First-principles data

According to r2SCAN+rVV10//rev-vdW-DF2, *CH3CCHCCH2 → *CH3CCHCCH + *H on NiSi2(111) (Si-terminated) (remark: not checked against measurements) has a reaction energy (each species adsorbed separately) of 0.48 eV.

According to PBEsol, wurtzite ZnO containing 33.3 at.% magnesium relative to total cations ((0001) epitaxial film, -2% biaxial strain, alloy modeled by one Zn32Mg16O48 SQS) (remark: not checked against measurements) has a longitudinal sound speed along c at open circuit of 7.16 km/s.

According to r2SCAN+rVV10, TiO2:Al,H (rutile, 1 Al_Ti + 1 H_i in 8 f.u.) (lowest-energy arrangement identified, zero stress, space group P1, ideal rutile cell setting with a ≤ b) (remark: not checked against measurements; undoped rutile TiO2 comes out much too soft; includes local shifts around the defects) has a mean polar displacement of Ti along a of 0.041 Å, a mean polar displacement of Ti along b of 0.003 Å, a mean polar displacement of Ti along c of 0.048 Å and an ionic polarization from formal charges of 10.6 μC/cm².

At the PBE0-D3(BJ)//ωB97X-D3(BJ) level, the gas-phase dissociative electron attachment e⁻ + ZrCp(NMe2)2 → ZrCp(NMe2)⁻ + NMe2 (remark: not checked against measurements; a ground state's spin is unsure) shows a thermochemical threshold energy at 0 K of 3.32 eV.

According to r2SCAN+rVV10, the reaction OH(surface) + HCl(g) → Cl(surface) + H2O(g) on hydroxylated monoclinic HfO2 (-111) slab, 2.3 terminal OH and 2.3 bridging OH per nm², 4.6 OH per nm² replaced by Cl (surface unit cell of 1.31 nm²) (remark: not checked against measurements) has a mean reaction energy (from zero up to this coverage) of -0.29 eV and a mean reaction energy (from 3.1 per nm² up to this coverage) of -0.04 eV.

According to HSE06 on r2SCAN geometries, an O atom (bonded to 2 In and 2 Zn; 3.48 Å from the defect) at interstitial H (charge -1; as a hydroxyl; nearest metals In at 2.4 Å, In at 2.6 Å, In at 2.6 Å, Ga at 2.7 Å and In at 3.0 Å) in amorphous In-Ga-Zn oxide (In:Ga:Zn = 5:1:3) (remark: such values missed their lab check; a learned potential made the glass; the structure isn't a minimum in HSE06; it may ionize in a larger cell; metals trap two of the electrons, and in HSE06 such forms are almost never as stable as charge +1) has a quadrupole coupling C_Q of ¹⁷O of 3.57 MHz.

At the HSE06 on r2SCAN geometries level, a Zn atom (neighbours O at 1.91, 1.98 and 1.99 Å; nearest metal Ga at 2.71 Å; 2.99 Å from the defect) at an O vacancy holding one H (charge 0; as H on metal; the missing O was bonded to 2 Ga and 2 Zn; nearest metals Zn at 1.4 Å, Ga at 1.9 Å, Ga at 2.3 Å, Zn at 2.6 Å and Zn at 3.0 Å) in amorphous In-Ga-Zn-O (In:Ga:Zn = 1:1:4) (remark: a learned potential made the glass; this form is never the stable one in HSE06) shows a net s spin on the atom (in its PAW sphere) of 0.044 electrons, a net p spin on the atom (in its PAW sphere) of 0.058 electrons and a net d spin on the atom (in its PAW sphere) of 0.016 electrons.

At the r2SCAN level, a Ga atom (with a share of the trapped electrons; neighbours O at 1.87, 1.90 and 1.94 Å; nearest metal Ga at 2.38 Å; 2.24 Å from the defect) at interstitial H (charge -1; as a hydroxyl; nearest metals Ga at 2.2 Å, Ga at 2.4 Å, Zn at 2.4 Å, Zn at 2.6 Å and Zn at 2.7 Å) in amorphous Ga-Zn-O with Ga:Zn = 1:1 (remark: not checked against measurements; a learned potential made the glass; metals trap two of the electrons, and in HSE06 such forms are almost never as stable as charge +1; includes a lasting rearrangement of the glass; without the cell's charged background, about 0.2 eV higher per unit of positive charge; with the core hole its sign may differ) shows an initial-state Ga 1s binding-energy shift (relative to its element's mean in the defect-free film) of 0.14 eV and an initial-state Ga 1s binding-energy shift (relative to the same atom without the defect) of 0.35 eV.

According to RPBE//rev-vdW-DF2, the reaction 3 RhF6(g) + 17/2 SiH4(g) → Rh3Si4(s) + 9/2 SiF4(g) + 17 H2(g) (remark: this method missed its lab check, putting depositions too far uphill) has an electronic reaction energy of -47.72 eV, a reaction free energy with each gas at 1 bar (200 °C) of -52.96 eV, a reaction free energy with each gas at 1 bar (300 °C) of -53.96 eV and a reaction free energy with each gas at 1 bar (400 °C) of -55.00 eV.

At the binary-encounter-Bethe (BEB) theory on Hartree-Fock orbitals with an ωB97M-V threshold level, gaseous BBr3(thf) (name: tribromo(tetrahydrofuran)boron) (remark: not checked against measurements) shows a peak total electron-impact ionization cross section of 24.3 Å² and an electron energy at the peak of the ionization cross section of 70 eV.

According to r2SCAN+rVV10, Ce-substituted Pca2₁ Hf0.5Zr0.5O2, 6.25% of cation sites ((111)-oriented film at 0% epitaxial strain, biaxial, one Hf15Zr15Ce2O64 special quasirandom structure, uniform switching through the t-phase) has a mean travel of the anions relative to the cations of 0.560 Å and an effective charge of an anion over its travel of -1.95 e.

According to r2SCAN-D4//ωB97X-D3(BJ), the gas-phase dissociative electron attachment e⁻ + GaMe(OiPr) → GaMe + OiPr⁻ (remark: not checked against measurements) has a thermochemical threshold energy at 0 K of 0.77 eV.